Computed values

Calculations on GeIrSe in P21 (at 600 K) with r²SCAN yield a lattice thermal conductivity (a) of 8.2 W/(m K), a lattice thermal conductivity (b) of 8.8 W/(m K) and a lattice thermal conductivity (c) of 8.8 W/(m K). Calculations on Zn3In2Te6 in R3 (at 600 K) with r2SCAN+rVV10 yield a lattice thermal conductivity (a) of 1.6 W/(m K), a lattice thermal conductivity (b) of 1.6 W/(m K) and a lattice thermal conductivity (c) of 1.5 W/(m K). Calculations on MnMg3Te4 in #31 (at 300 K) with r2SCAN+rVV10 yield a lattice thermal conductivity of 8.8 W/(m K), an isotopically pure lattice thermal conductivity of 9.1 W/(m K), a lattice thermal conductivity in 100 nm grains of 4.0 W/(m K), a lattice thermal diffusivity of 7.4 mm²/s, an isochoric heat capacity of 1.19 MJ/(m³ K) and a heat capacity weighted anharmonic linewidth percent of frequency of 1.1. Calculations on MgCu2SiSe4 in #121 (at 300 K) with r²SCAN yield a lattice thermal conductivity of 4.6 W/(m K), an isotopically pure lattice thermal conductivity of 4.6 W/(m K), a lattice thermal conductivity in 100 nm grains of 2.2 W/(m K), a lattice thermal diffusivity of 2.6 mm²/s, an isochoric heat capacity of 1.74 MJ/(m³ K) and a heat capacity weighted anharmonic linewidth percent of frequency of 2.2. With r2SCAN+U, we obtain for ScFeSr3O6 in #167 (at 600 K) a lattice thermal conductivity (a) of 2.3 W/(m K), a lattice thermal conductivity (b) of 2.3 W/(m K) and a lattice thermal conductivity (c) of 5.1 W/(m K). Calculations on TiMnLa2S6 in #14 (at 300 K) with r²SCAN yield a lattice thermal conductivity of 1.4 W/(m K), an isotopically pure lattice thermal conductivity of 1.4 W/(m K), a lattice thermal conductivity in 100 nm grains of 1.2 W/(m K), a lattice thermal diffusivity of 0.78 mm²/s, an isochoric heat capacity of 1.78 MJ/(m³ K) and a heat capacity weighted anharmonic linewidth percent of frequency of 5.2. With r²SCAN, we obtain for MgHgSi2P4 in I-4 (at 600 K) a lattice thermal conductivity (a) of 3.2 W/(m K), a lattice thermal conductivity (b) of 3.2 W/(m K) and a lattice thermal conductivity (c) of 2.9 W/(m K). With r²SCAN, we obtain for calcite LuBO3 (at 300 K) a lattice thermal conductivity (a) of 8.6 W/(m K), a lattice thermal conductivity (b) of 8.6 W/(m K) and a lattice thermal conductivity (c) of 9.5 W/(m K).